DFT results

## amorphous InGaZnO4 of low density (5.53 g/cm³), In atom (neighbours O at 2.10, 2.11, 2.11, 2.15 and 2.23 Å; nearest metal Zn at 3.03 Å; 5.03 Å from the defect) at an O vacancy (charge +1; the missing O was bonded to 3 In and 1 Ga; nearest metals In at 1.8 Å, Ga at 2.0 Å, In at 2.5 Å, In at 2.6 Å and Zn at 3.2 Å)
LAK on r2SCAN geometries results
remark: not checked against measurements; a learned potential made the glass; the isotropic part lacks core polarization; this form is never the stable one in HSE06
¹¹⁵In hyperfine tensor average (Axx + Ayy + Azz)/3: 136 MHz
¹¹⁵In HFCC (smallest-magnitude principal component): 132 MHz
principal ¹¹⁵In hyperfine coupling constant of intermediate magnitude: 132 MHz
principal ¹¹⁵In hyperfine coupling constant of greatest magnitude: 143 MHz

## amorphous indium gallium zinc oxide with an atomic ratio of In:Ga:Zn = 2:1:1, In atom (neighbours O at 2.08, 2.12, 2.12, 2.18 and 2.26 Å; nearest metal In at 3.17 Å; 6.64 Å from the defect) at an O vacancy holding one H (charge 0; as H on metal; the missing O was bonded to 3 In and 1 Ga; nearest metals In at 1.8 Å, In at 2.4 Å, Ga at 2.5 Å, In at 3.5 Å and In at 3.6 Å)
LAK on r2SCAN geometries results
remark: not checked against measurements; a learned potential made the glass; the isotropic part lacks core polarization; this form is never the stable one in HSE06
¹¹⁵In hyperfine tensor average (Axx + Ayy + Azz)/3: 105 MHz
¹¹⁵In HFCC (smallest-magnitude principal component): 102 MHz
principal ¹¹⁵In hyperfine coupling constant of intermediate magnitude: 103 MHz
principal ¹¹⁵In hyperfine coupling constant of greatest magnitude: 111 MHz

## amorphous In-Ga-Zn oxide (In:Ga:Zn = 5:1:3), In atom (neighbours O at 2.07, 2.13, 2.20, 2.24 and 2.29 Å; H at 1.96 Å; nearest metal Zn at 3.02 Å; 1.96 Å from the defect) at interstitial H (charge 0; as H on metal; nearest metals Zn at 1.8 Å, In at 2.0 Å, In at 2.7 Å, Zn at 2.9 Å and Zn at 3.6 Å)
r2SCAN meta-GGA results
remark: a learned potential made the glass; the structure isn't a minimum in HSE06; this method's Ga and In couplings were 30 to 70% too small in two measured radicals; the isotropic part lacks core polarization; this form is never the stable one in HSE06
¹¹⁵In hyperfine tensor average (Axx + Ayy + Azz)/3: -75.0 MHz
¹¹⁵In HFCC (smallest-magnitude principal component): -32.0 MHz
principal ¹¹⁵In hyperfine coupling constant of intermediate magnitude: -94.0 MHz
principal ¹¹⁵In hyperfine coupling constant of greatest magnitude: -98.0 MHz

## amorphous indium gallium zinc oxide with an atomic ratio of In:Ga:Zn = 3:1:1, In atom (neighbours O at 2.11, 2.15, 2.18 and 2.19 Å; nearest metal Zn at 2.96 Å; 2.11 Å from the defect) at an O vacancy holding one H (charge 0; as H on metal; the missing O was bonded to 3 In; nearest metals In at 1.9 Å, In at 2.1 Å, In at 2.5 Å, Zn at 2.6 Å and In at 3.6 Å)
HSE06 on r2SCAN geometries results
remark: not checked against measurements; a learned potential made the glass; this method's Ga and In couplings were 30 to 70% too small in two measured radicals; the isotropic part lacks core polarization; this form is never the stable one in HSE06
¹¹⁵In hyperfine tensor average (Axx + Ayy + Azz)/3: 1781 MHz
¹¹⁵In HFCC (smallest-magnitude principal component): 1705 MHz
principal ¹¹⁵In hyperfine coupling constant of intermediate magnitude: 1709 MHz
principal ¹¹⁵In hyperfine coupling constant of greatest magnitude: 1929 MHz

## indium gallium oxide (amorphous, 1 In per 1 Ga), metal with the most spin at an O vacancy holding one H (charge 0; with one electron trapped on metals)
HSE06 on r2SCAN geometries results
remark: not checked against measurements; a learned potential made the glass; this method's Ga and In couplings were 30 to 70% too small in two measured radicals; the isotropic part lacks core polarization; such forms are almost never the stable ones; some sites may ionize in a larger cell
isotropic ¹¹⁵In hyperfine coupling (mean over 4 sites where that is In): 6158 MHz
A_iso(¹¹⁵In) (min. of 4 sites where that metal is In): 3401 MHz
A_iso(¹¹⁵In) (max. of 4 sites where that metal is In): 8359 MHz
scatter (1σ) of the isotropic ¹¹⁵In hyperfine coupling (over 4 sites where that is In): 2342 MHz

## indium zinc oxide (amorphous, 5 In per 1 Zn), In atom (neighbours O at 2.02, 2.11, 2.20 and 2.22 Å; nearest metal Zn at 2.77 Å; 1.6 Å from the defect) with the most spin in its sphere at an O vacancy (charge +1; the missing O was bonded to 2 In and 1 Zn; nearest metals In at 1.6 Å, Zn at 2.1 Å, In at 2.5 Å, In at 2.6 Å and Zn at 2.7 Å)
LAK on r2SCAN geometries results
remark: not checked against measurements; a learned potential made the glass; it may ionize in a larger cell; the isotropic part lacks core polarization; this form is never the stable one in HSE06
¹¹⁵In hyperfine tensor average (Axx + Ayy + Azz)/3: 1861 MHz
¹¹⁵In HFCC (smallest-magnitude principal component): 1792 MHz
principal ¹¹⁵In hyperfine coupling constant of intermediate magnitude: 1800 MHz
principal ¹¹⁵In hyperfine coupling constant of greatest magnitude: 1989 MHz

## amorphous indium gallium zinc oxide with an atomic ratio of In:Ga:Zn = 1:1:2, In atom (neighbours O at 2.07, 2.14, 2.18, 2.22, 2.31 and 2.32 Å; nearest metal Zn at 2.99 Å; 4.77 Å from the defect) at an O vacancy holding one H (charge 0; as H on metal; the missing O was bonded to 2 In and 2 Zn; nearest metals In at 1.9 Å, Zn at 2.0 Å, Zn at 2.2 Å, In at 2.7 Å and Zn at 3.5 Å)
r2SCAN meta-GGA results
remark: not checked against measurements; a learned potential made the glass; this method's Ga and In couplings were 30 to 70% too small in two measured radicals; the isotropic part lacks core polarization; this form is never the stable one in HSE06
¹¹⁵In hyperfine tensor average (Axx + Ayy + Azz)/3: 60.4 MHz
¹¹⁵In HFCC (smallest-magnitude principal component): 59.8 MHz
principal ¹¹⁵In hyperfine coupling constant of intermediate magnitude: 60.0 MHz
principal ¹¹⁵In hyperfine coupling constant of greatest magnitude: 61.4 MHz

## indium gallium oxide (amorphous, 3 In per 1 Ga), In atom (neighbours O at 2.11, 2.19, 2.20, 2.22 and 2.40 Å; nearest metal In at 3.06 Å; 2.1 Å from the defect) with the most spin in its sphere at an O vacancy (charge +1; the missing O was bonded to 3 In and 1 Ga; nearest metals In at 2.1 Å, In at 2.1 Å, Ga at 2.4 Å, In at 2.6 Å and In at 3.6 Å)
LAK on r2SCAN geometries results
remark: not checked against measurements; a learned potential made the glass; it may ionize in a larger cell; the isotropic part lacks core polarization; this form is never the stable one in HSE06
¹¹⁵In hyperfine tensor average (Axx + Ayy + Azz)/3: 2230 MHz
¹¹⁵In HFCC (smallest-magnitude principal component): 2166 MHz
principal ¹¹⁵In hyperfine coupling constant of intermediate magnitude: 2169 MHz
principal ¹¹⁵In hyperfine coupling constant of greatest magnitude: 2356 MHz

## indium zinc oxide (amorphous, 2 In per 1 Zn), In atom (neighbours O at 2.10, 2.14, 2.20, 2.23 and 2.25 Å; nearest metal In at 3.07 Å; 3.64 Å from the defect) at interstitial H (charge 0; as H on metal; nearest metals Zn at 1.7 Å, Zn at 2.4 Å, In at 2.8 Å, In at 3.1 Å and Zn at 3.2 Å)
LAK on r2SCAN geometries results
remark: a learned potential made the glass; the structure isn't a minimum in HSE06; the isotropic part lacks core polarization; this form is never the stable one in HSE06
¹¹⁵In hyperfine tensor average (Axx + Ayy + Azz)/3: -38.8 MHz
¹¹⁵In HFCC (smallest-magnitude principal component): -36.4 MHz
principal ¹¹⁵In hyperfine coupling constant of intermediate magnitude: -39.4 MHz
principal ¹¹⁵In hyperfine coupling constant of greatest magnitude: -40.5 MHz

## amorphous indium gallium zinc oxide with an atomic ratio of In:Ga:Zn = 5:1:6, In atom (neighbours O at 2.01, 2.09, 2.12 and 2.18 Å; nearest metal Zn at 2.92 Å; 2.03 Å from the defect) at an O vacancy (charge +1; the missing O was bonded to 2 In, 1 Ga and 1 Zn; nearest metals Ga at 1.8 Å, In at 2.0 Å, Zn at 2.4 Å, In at 2.7 Å and In at 3.6 Å)
r2SCAN meta-GGA results
remark: not checked against measurements; a learned potential made the glass; this method's Ga and In couplings were 30 to 70% too small in two measured radicals; the isotropic part lacks core polarization; this form is never the stable one in HSE06
¹¹⁵In hyperfine tensor average (Axx + Ayy + Azz)/3: 680 MHz
¹¹⁵In HFCC (smallest-magnitude principal component): 631 MHz
principal ¹¹⁵In hyperfine coupling constant of intermediate magnitude: 647 MHz
principal ¹¹⁵In hyperfine coupling constant of greatest magnitude: 762 MHz

## amorphous indium gallium zinc oxide with an atomic ratio of In:Ga:Zn = 4:1:1, In atom (neighbours O at 2.07, 2.09, 2.10, 2.19, 2.27 and 2.52 Å; nearest metal Zn at 3.03 Å; 4.99 Å from the defect) at an O vacancy (charge +1; the missing O was bonded to 1 In, 1 Ga and 2 Zn; nearest metals Ga at 1.7 Å, Zn at 2.3 Å, In at 2.4 Å, Zn at 2.5 Å and Zn at 3.3 Å)
HSE06 on r2SCAN geometries results
remark: not checked against measurements; a learned potential made the glass; it may ionize in a larger cell; this method's Ga and In couplings were 30 to 70% too small in two measured radicals; the isotropic part lacks core polarization; this form is never the stable one in HSE06
¹¹⁵In hyperfine tensor average (Axx + Ayy + Azz)/3: 143 MHz
¹¹⁵In HFCC (smallest-magnitude principal component): 139 MHz
principal ¹¹⁵In hyperfine coupling constant of intermediate magnitude: 139 MHz
principal ¹¹⁵In hyperfine coupling constant of greatest magnitude: 150 MHz

## amorphous indium gallium zinc oxide with an atomic ratio of In:Ga:Zn = 1:3:6, In atom (neighbours O at 2.06, 2.10, 2.11, 2.27 and 2.27 Å; nearest metal Zn at 3.03 Å; 2.48 Å from the defect) at an O vacancy (charge +1; the missing O was bonded to 3 In and 1 Zn; nearest metals In at 2.3 Å, Zn at 2.5 Å, In at 2.5 Å, In at 2.6 Å and In at 3.0 Å)
r2SCAN meta-GGA results
remark: not checked against measurements; a learned potential made the glass; it may ionize in a larger cell; this method's Ga and In couplings were 30 to 70% too small in two measured radicals; the isotropic part lacks core polarization; this form is never the stable one in HSE06
¹¹⁵In hyperfine tensor average (Axx + Ayy + Azz)/3: 139 MHz
¹¹⁵In HFCC (smallest-magnitude principal component): 138 MHz
principal ¹¹⁵In hyperfine coupling constant of intermediate magnitude: 138 MHz
principal ¹¹⁵In hyperfine coupling constant of greatest magnitude: 142 MHz

## amorphous indium gallium zinc oxide with an atomic ratio of In:Ga:Zn = 1:3:2, In atom (neighbours O at 2.04, 2.17, 2.25 and 2.40 Å; nearest metal Zn at 3.09 Å; 1.6 Å from the defect) with the most spin in its sphere at an O vacancy (charge +1; the missing O was bonded to 2 In and 1 Ga; nearest metals In at 1.6 Å, In at 2.3 Å, Ga at 2.8 Å, Zn at 3.3 Å and Ga at 3.4 Å)
r2SCAN meta-GGA results
remark: not checked against measurements; a learned potential made the glass; this method's Ga and In couplings were 30 to 70% too small in two measured radicals; the isotropic part lacks core polarization; this form is never the stable one in HSE06
¹¹⁵In hyperfine tensor average (Axx + Ayy + Azz)/3: 4344 MHz
¹¹⁵In HFCC (smallest-magnitude principal component): 4249 MHz
principal ¹¹⁵In hyperfine coupling constant of intermediate magnitude: 4252 MHz
principal ¹¹⁵In hyperfine coupling constant of greatest magnitude: 4531 MHz

## indium zinc oxide (amorphous, 1 In per 1 Zn), In atom (neighbours O at 2.06, 2.09, 2.09, 2.15 and 2.20 Å; nearest metal Zn at 3.01 Å; 4.21 Å from the defect) at interstitial H (charge 0; as H on metal; nearest metals Zn at 1.7 Å, In at 2.2 Å, Zn at 2.3 Å, In at 2.6 Å and Zn at 2.9 Å)
LAK on r2SCAN geometries results
remark: a learned potential made the glass; the structure isn't a minimum in HSE06; the isotropic part lacks core polarization; this form is never the stable one in HSE06
¹¹⁵In hyperfine tensor average (Axx + Ayy + Azz)/3: -43.9 MHz
¹¹⁵In HFCC (smallest-magnitude principal component): -39.2 MHz
principal ¹¹⁵In hyperfine coupling constant of intermediate magnitude: -45.1 MHz
principal ¹¹⁵In hyperfine coupling constant of greatest magnitude: -47.4 MHz

## amorphous indium gallium zinc oxide with an atomic ratio of In:Ga:Zn = 1:2:1, In atom (neighbours O at 2.11, 2.13, 2.17, 2.17, 2.23 and 2.36 Å; nearest metal Zn at 2.92 Å; 5.3 Å from the defect) at an O vacancy (charge +1; the missing O was bonded to 2 In and 1 Ga; nearest metals Ga at 1.9 Å, In at 2.2 Å, In at 2.3 Å, Zn at 2.9 Å and In at 3.7 Å)
r2SCAN meta-GGA results
remark: not checked against measurements; a learned potential made the glass; this method's Ga and In couplings were 30 to 70% too small in two measured radicals; the isotropic part lacks core polarization; this form is never the stable one in HSE06
¹¹⁵In hyperfine tensor average (Axx + Ayy + Azz)/3: 61.4 MHz
¹¹⁵In HFCC (smallest-magnitude principal component): 58.8 MHz
principal ¹¹⁵In hyperfine coupling constant of intermediate magnitude: 59.3 MHz
principal ¹¹⁵In hyperfine coupling constant of greatest magnitude: 66.3 MHz

## amorphous indium gallium zinc oxide with an atomic ratio of In:Ga:Zn = 2:1:2, In atom (neighbours O at 2.09, 2.11, 2.13, 2.16 and 2.19 Å; nearest metal Zn at 3.03 Å; 4.77 Å from the defect) at an O vacancy (charge +1; the missing O was bonded to 2 Ga and 1 Zn; nearest metals Ga at 1.7 Å, Zn at 2.0 Å, Ga at 2.3 Å, Zn at 3.0 Å and In at 3.1 Å)
LAK on r2SCAN geometries results
remark: not checked against measurements; a learned potential made the glass; it may ionize in a larger cell; the isotropic part lacks core polarization; this form is never the stable one in HSE06
¹¹⁵In hyperfine tensor average (Axx + Ayy + Azz)/3: 177 MHz
¹¹⁵In HFCC (smallest-magnitude principal component): 173 MHz
principal ¹¹⁵In hyperfine coupling constant of intermediate magnitude: 173 MHz
principal ¹¹⁵In hyperfine coupling constant of greatest magnitude: 186 MHz

## amorphous In2O3, In atom (neighbours O at 2.08, 2.13, 2.16, 2.20 and 2.23 Å; nearest metal In at 3.08 Å; 4.96 Å from the defect) at an O vacancy holding one H (charge 0; as H on metal; the missing O was bonded to 3 In; nearest metals In at 2.1 Å, In at 2.5 Å, In at 2.5 Å, In at 3.3 Å and In at 3.6 Å)
HSE06 on r2SCAN geometries results
remark: not checked against measurements; a learned potential made the glass; it may ionize in a larger cell; this method's Ga and In couplings were 30 to 70% too small in two measured radicals; the isotropic part lacks core polarization; this form is never the stable one in HSE06
¹¹⁵In hyperfine tensor average (Axx + Ayy + Azz)/3: 96.0 MHz
¹¹⁵In HFCC (smallest-magnitude principal component): 92.0 MHz
principal ¹¹⁵In hyperfine coupling constant of intermediate magnitude: 93.0 MHz
principal ¹¹⁵In hyperfine coupling constant of greatest magnitude: 102 MHz

## indium gallium oxide (amorphous, 1 In per 2 Ga), In atom (neighbours O at 2.06, 2.11, 2.14, 2.16 and 2.22 Å; nearest metal In at 2.95 Å; 2.22 Å from the defect) at an O vacancy (charge +1; the missing O was bonded to 2 In and 2 Ga; nearest metals Ga at 1.8 Å, In at 2.1 Å, In at 2.2 Å, Ga at 2.5 Å and Ga at 3.8 Å)
LAK on r2SCAN geometries results
remark: not checked against measurements; a learned potential made the glass; the isotropic part lacks core polarization; this form is never the stable one in HSE06
¹¹⁵In hyperfine tensor average (Axx + Ayy + Azz)/3: 48.0 MHz
¹¹⁵In HFCC (smallest-magnitude principal component): 38.0 MHz
principal ¹¹⁵In hyperfine coupling constant of intermediate magnitude: 39.0 MHz
principal ¹¹⁵In hyperfine coupling constant of greatest magnitude: 68.0 MHz

## amorphous In-Ga oxide (In:Ga = 2:1), In atom (neighbours O at 2.12, 2.18, 2.23, 2.24 and 2.32 Å; nearest metal Ga at 3.39 Å; 2.28 Å from the defect) at an O vacancy (charge +1; the missing O was bonded to 1 In and 2 Ga; nearest metals Ga at 1.8 Å, Ga at 2.1 Å, In at 2.3 Å, In at 3.1 Å and In at 3.5 Å)
r2SCAN meta-GGA results
remark: not checked against measurements; a learned potential made the glass; it may ionize in a larger cell; this method's Ga and In couplings were 30 to 70% too small in two measured radicals; the isotropic part lacks core polarization; this form is never the stable one in HSE06
¹¹⁵In hyperfine tensor average (Axx + Ayy + Azz)/3: 882 MHz
¹¹⁵In HFCC (smallest-magnitude principal component): 862 MHz
principal ¹¹⁵In hyperfine coupling constant of intermediate magnitude: 865 MHz
principal ¹¹⁵In hyperfine coupling constant of greatest magnitude: 919 MHz

## indium zinc oxide (amorphous, 1 In per 2 Zn), In atom (neighbours O at 2.07, 2.13, 2.14, 2.16 and 2.31 Å; nearest metal Zn at 3.04 Å; 4.37 Å from the defect) at an O vacancy (charge +1; the missing O was bonded to 3 Zn; nearest metals Zn at 1.7 Å, Zn at 1.8 Å, Zn at 2.1 Å, Zn at 2.9 Å and Zn at 3.2 Å)
r2SCAN meta-GGA results
remark: not checked against measurements; a learned potential made the glass; it may ionize in a larger cell; this method's Ga and In couplings were 30 to 70% too small in two measured radicals; the isotropic part lacks core polarization; this form is never the stable one in HSE06
¹¹⁵In hyperfine tensor average (Axx + Ayy + Azz)/3: 85.5 MHz
¹¹⁵In HFCC (smallest-magnitude principal component): 84.4 MHz
principal ¹¹⁵In hyperfine coupling constant of intermediate magnitude: 84.9 MHz
principal ¹¹⁵In hyperfine coupling constant of greatest magnitude: 87.3 MHz